Task: estimate the GGA-PBEsol result for Zn7S4Se3 (R3m) (R3m order with 43% unlike pairs).
Answer: energy measured from that of the R3m ordering with an unlike-pair fraction of 14% 0.238 meV/atom